r2SCAN run on Sn₃N₄ (tin nitride) (space group No. 173) (remark: doubtful: it includes the strain energy of another functional's geometry) finished: energy per atom referenced to the P31c structure = -3.56 meV/atom